Q: What does r2SCAN+rVV10 give for the reaction O-WF5* + H2Se → O-WF4(SeH)* + HF (co-reactant's ligand exchange; following O-H* + WF6 → O-WF5* + HF; the grafted W is bonded to one O of the surface) on α-cristobalite SiO2(101) with a single-silanol surface concentration of 4.9 × 10¹⁴ cm⁻² (lateral cell size 1.63 nm²)?
A: The ZPVE correction to ΔE‡ referenced to the adsorbed reactants is 0.02 eV, the zero-point energy of the transition state relative to that of the isolated reactants is 0.07 eV, the ZPE(adsorbed pre-reaction complex) − ZPE(separated reactants) is 0.05 eV and the ΔZPE (separated reactants → separated products) is 0.03 eV.

Task: estimate the r2SCAN result for interstitial C near the interface of amorphous Al2O3 on amorphous InGaZn4O7 (5.5 Å into the amorphous Al2O3 from interface 2, bonded to 1 Al + 2 O at charge +2, Fermi level at the VBM of amorphous InGaZn4O7, against graphite) (remark: one site in one model; not converged with the cell's size; not checked against measurements).
Answer: E_form(q = +2) -0.79 eV

Q: What does HSE06 on r2SCAN geometries give for an O atom (bonded to 4 In; 3.76 Å from the defect) at interstitial H (charge +1; as a hydroxyl; nearest metals In at 2.4 Å, In at 2.7 Å, In at 2.7 Å, In at 2.8 Å and In at 2.8 Å) in amorphous In2O3 (remark: such values missed their lab check; a learned potential made the glass)?
A: The ¹⁷O quadrupolar coupling constant C_Q is 2.29 MHz.

Q: What does PBEsol ΔSCF on r2SCAN geometries give for Hf on La's site next to interstitial O in hexagonal La2O3 (space group P-3m1) (charge +1, on the O site with 6 La at 2.73 Å, atom: O with 1 O at 1.47 Å, 1 Hf at 2.24 Å and 3 La at 2.50 to 3.11 Å, part of the defect) (remark: such values missed their lab check)?
A: The ΔEB(O 1s) relative to the perfect-crystal O site average is 2.86 eV.